Q: What does GGA-PBE give for Bi substituting for Cd in K2CdSiSe4 (I-4) (1 in 4) (remark: doubtful)?
A: The c is 8.807 angstrom.

Q: What does PBE+D3(BJ) give for Sb incorporated on the Se sublattice in MoSSe (P-3m1) (substitution level 1/8) (remark: doubtful)?
A: The c is 12.42 angstrom.

Q: What does GGA-PBEsol give for Sr substituting for Ba in BaPd2PAs (P4mm) (25% Sr) (remark: doubtful)?
A: The c is 5.591 angstrom and the volumetric strain based on volume per atom is -2.409 %.

Q: What does r²SCAN give for Sb substituting for S in CsCrS2 (R-3m) (1 in 14) (remark: doubtful)?
A: The c is 23.21 angstrom and the avg. dopant–NN distance (3 neighbors) is 2.655 angstrom.

Q: What does GGA-PBE give for Sb incorporated on the Si sublattice in α-quartz silica (P3221) (substitution level 1/9)?
A: The c is 5.439 angstrom, the avg. dopant–NN distance (4 neighbors) is 1.990 angstrom and the volumetric strain based on volume per atom is 5.784 %.

Q: What does r²SCAN give for potassium tetrafluoroiodate (Fmmm) (remark: doubtful)?
A: The c is 11.35 angstrom.

Q: What does GGA-PBEsol give for Sc incorporated on the Hf sublattice (site 3 of 3) in Hf5Co4Ni intermetallic (P4/mmm) (20% Sc substitution) (remark: doubtful)?
A: The c is 15.62 angstrom.

Q: What does GGA-PBE give for Au substituting for Cu in Cu2Al3 (R-3m) (25% Au) (remark: doubtful)?
A: The c is 31.01 angstrom.

Task: estimate the PBE+D3(BJ) result for Ta incorporated on the Nb sublattice (3-fold site) in Nb2O3Se (P3m1) (12.5% Ta-doped, at a (0001) biaxial strain of -3% (ordered structure's axes)) (remark: doubtful: the cells may differ in a second way, such as a distortion that only some of them made, so their differences needn't come from the stated change).
Answer: c 10.61 angstrom, avg. dopant–NN distance (3 neighbors) 1.920 angstrom and volumetric strain based on volume per atom 0.197 %

Task: estimate the LDA result for S incorporated on the As sublattice (site 2 of 2) in Ga2PAs (R3m) (substitution level 1/8) (remark: doubtful).
Answer: c 38.04 angstrom

Q: What does GGA-PBE give for Cd incorporated on the Al sublattice (next to 2 Cu and 5 Pt) in Pt3CuAl4 intermetallic (R3) (25% Cd substitution)?
A: The c is 8.562 angstrom, the avg. dopant–NN distance (7 neighbors) is 2.747 angstrom and the volumetric strain based on volume per atom is 5.915 %.

Q: What does r²SCAN give for Cl incorporated on the O sublattice in anatase-type zirconia (I41/amd) (substitution level 1/20)?
A: The c is 10.56 angstrom, the avg. dopant–NN distance (3 neighbors) is 2.540 angstrom and the volumetric strain based on volume per atom is 2.685 %.